First-principles data

Q: What does r2SCAN give for Cd3Hg2S4Se in R3m (under biaxial strain of +1% in the (0001) plane)?
A: The strain normal to the (0001) plane is -0.955 %.

Task: estimate the vdW-DF3-opt1 result for InLaF6 in Fm-3m (remark: doubtful).
Answer: hole mass (harmonic mean over directions) 1.591 m_e

Task: estimate the HSE06 result for Sn2CdMgP2As2 in P1 (ε_[100] = +1.5%, uniaxial).
Answer: theoretical band gap 1.17 eV

Task: estimate the PBEsol result for ordered Ga0.4Al0.6N in Imm2.
Answer: longitudinal speed of sound in a polycrystal 8.841 km/s, transverse speed of sound in a polycrystal 5.053 km/s and elastic Debye temperature 755.5 K

Q: What does SOGGA give for Sc2CuGa3 in P3m1?
A: The energy of formation is -0.62 eV/atom.

Task: estimate the HSE06 result for Ga4Cd3ZnMg4 in P-43m.
Answer: energy of formation 0.02 eV/atom

Task: estimate the GAM result for Li2TlPBr6 in R-3.
Answer: energy of formation -0.87 eV/atom

Q: What does RPA@r2SCAN give for Re3Ir in Pm-3m?
A: The energy of formation is -0.10 eV/atom.

Q: What does r2SCAN give for RbCsTeF6 in P3 (under biaxial strain of +0.5% in the (0001) plane)?
A: The volume is 18.9 Å³/atom.

Q: What does PBEsol give for Cu6AlIr in P4/mmm?
A: The volume is 12.0 Å³/atom.

Q: What does r2SCAN give for Ga2Zn2ScSr in P-3m1 (fixed SrYZn2Ga2 cell)?
A: The mean distance to the nearest neighbour is 2.792 Å and the mean distance from the Sc site to its 12 nearest neighbours is 2.961 Å.

Task: estimate the vdW-DF3-opt1 result for Sr2PtH4 in I4/mmm.
Answer: mean electron mass 0.39 m_e